First-principles data

We ran DFT-PBEsol on trigonal InGaNBi (space group P3m1) and found that its cell volume per atom is 21.9 Å³/atom.